First-principles data

## Bi2Fe4O9 (Pbam)
r2SCAN+U, by a search for non-collinear orders results
net magnetisation with non-collinear spins allowed: 0.00 μB per formula unit

## WMnN2 (Pbcm)
r2SCAN, by a search for non-collinear orders results
net magnetisation with non-collinear spins allowed: 0.00 μB per formula unit

## orthorhombic calcium ferrate(IV)
r2SCAN, by a search for non-collinear orders results
net magnetisation with non-collinear spins allowed: 3.89 μB per formula unit

## MnGe (P213)
r2SCAN, by a search for non-collinear orders results
net magnetisation with non-collinear spins allowed: 0.00 μB per formula unit

## Pt5Mn (Cmmm)
r2SCAN, by a search for non-collinear orders results
net magnetisation with non-collinear spins allowed: 0.00 μB per formula unit

## WMn3O6 (R-3)
r2SCAN, by a search for non-collinear orders results
net magnetisation with non-collinear spins allowed: 0.00 μB per formula unit

## TbMnO3 (P63cm)
r2SCAN, by a search for non-collinear orders results
remark: 4f moments left out
net magnetisation with non-collinear spins allowed: 0.00 μB per formula unit

## Mn3Ca2O8 (C2/m)
r2SCAN, by a search for non-collinear orders results
net magnetisation with non-collinear spins allowed: 0.00 μB per formula unit

## VMg2O3 (P-3m1)
r2SCAN+U, by a search for non-collinear orders results
net magnetisation with non-collinear spins allowed: 0.00 μB per formula unit

## FeN2 (Pnnm)
r2SCAN, by a search for non-collinear orders results
net magnetisation with non-collinear spins allowed: 1.88 μB per formula unit

## VNiTe2 (Pmna)
r2SCAN+rVV10, by a search for non-collinear orders results
net magnetisation with non-collinear spins allowed: 0.00 μB per formula unit

## Ir4Mn (I4/m)
r2SCAN, by a search for non-collinear orders results
net magnetisation with non-collinear spins allowed: 0.00 μB per formula unit